Simulation summary

non-crystalline TiO2, reaction Ti-O + NH3 → Ti-NH2 + H-O of one molecule with one Ti-O bond, precursor complex for attack at the Ti of one TiO6 unit, on a typical 1.92 Å bond whose leaving O is shared by 3 Ti at 97° and 155° to it | r2SCAN+rVV10 (remark: a learned potential made the glass; other bonds change too) | distance from the attacked Ti to the leaving O 2.00 Å | distance from the attacked Ti to the molecule's N 2.04 Å | distance from the molecule's N to the transferred H 1.02 Å | distance from the leaving O to the transferred H 2.48 Å
non-crystalline TiSi2O6, reaction Ti-O + H2O → Ti-OH + H-O of one molecule with one Ti-O bond, at one 1.8 Å bond picked as typical, with the attacked Ti bonded to 5 O, and the leaving O to 1 Si and 1 Ti at an angle of 123° to the bond, in the product | r2SCAN+rVV10 (remark: a learned potential made the glass; other bonds change too; the attacked bond doesn't fully break) | distance from the attacked Ti to the leaving O 2.09 Å | distance from the attacked Ti to the molecule's O 2.22 Å | distance from the molecule's O to the transferred H 2.64 Å | distance from the leaving O to the transferred H 1.01 Å